Computed values

FeSi (iron monosilicide), (110)-oriented slab, around 14 angstroms thick, outermost iron swapped out for manganese by TASK → calculated band gap 0.0 eV